First-principles data

According to HSE06, a randomly substituted solid solution of SrGdYO4 in Pnma has a calculated E_gap of 5.2 eV.
According to r2SCAN, a (20-1) slab of Mg2PdGa2 in C2/m (top layer Mg, then MgGa) has a workfunction of 3.8 eV.
According to r2SCAN, a (201) slab of ZrP2S6 in P42/m (top layer S, then S, from the bulk band edges) has an ionization potential (IP) of 6.3 eV.
At the r2SCAN level, a (10-2) slab of Y4C7 in P21/c (top layer C, then YC, C and Y) shows a workfunction of 3.4 eV.
At the HSE06 level, F on Te's site in Ba2GeTe2Se2 in P21/m (site 2e at 0.61 0.25 0.91) shows a charge-state transition level (+/-) referenced to the VBM of 0.86 eV and a charge-state transition level (+/-) under the CBM of 0.69 eV.
According to r²SCAN+rVV10 with HSE06 band edges, a Hg-on-Mg antisite (HgMg) in MgHg2Se3 in Imm2 (in the growth limit that most favours this defect) has a formation energy at the VBM for charge state 0 of 0.00 eV.
According to r2SCAN, the (10-11) surface of Sr3CoIrO6 in R-3c (ending in O over SrCo and, on the other side, ending in Sr over O) has a surface energy averaged over both terminations of 1.17 J/m² and an average isotropic surface stress (positive = tensile) of 0.3 N/m.
According to r2SCAN, a neutral Fe vacancy in FeCo3Al4 in P4/mmm (Fe-rich) has an energy of formation of 0.9 eV.
At the r²SCAN+rVV10 with HSE06 band edges level, a Si-on-Cu antisite (SiCu) in stannite-type Cu2CdSiTe4 (in the growth limit that most favours this defect) shows a formation energy with the Fermi level at midgap of 2.15 eV.
At the r²SCAN+rVV10 level, InVTe2O8 in P21/c shows an E_exf per unit area of 34.4 meV Å⁻², a per-atom exfoliation energy of 66 meV atom⁻¹ and an ionization potential (IP) of the isolated layer of 7.56 eV.
At the r²SCAN+rVV10 with HSE06 band edges level, a Fe-for-Y substitution (FeY) in YAgTe2 in P-421m (remark: further charges may be stable) shows a number of unpaired electrons (q = 0) of 5, a number of unpaired electrons (q = -1) of 4 and a number of unpaired electrons (q = -2) of 3.
At the r²SCAN+rVV10 level, GeF4 in I4/mmm shows a calculated bandgap in the monolayer limit of 5.72 eV and a calculated monolayer direct band gap of 6.02 eV.
At the r2SCAN level, the (110) surface of Heusler Ru2TiSn in Fm-3m (ending in Ru2TiSn over Ru2TiSn, from the bulk band edges) shows an ionization potential (IP) of 3.9 eV.
According to HSE06, a Mg-for-Al substitution (MgAl) in ordered CuAlTe1.5Se0.5 in C2 has a charge-state transition level (0/-) referenced to the VBM of 0.06 eV and a charge-state transition level (0/-) under the CBM of 1.99 eV.
According to r2SCAN, an Al-for-Zn substitution neighboring a Cl-for-Te substitution (AlZn–ClTe) in zinc-blende ZnTe (remark: Al_Zn–Cl_Te can rearrange into a lower defect) has a binding energy Eb for Al_Zn^{+} + Cl_Te^{+} -> (Al_Zn–Cl_Te)^{2+} (positive = bound) of -0.19 eV.
According to r²SCAN+U, a (10-10) slab of FePtSbO6 in P-31c (top layer PtO2 (out of PtSbO4), then SbO2 (out of PtSbO4) and Fe2O4) has a surface formation energy of 1.9 J/m².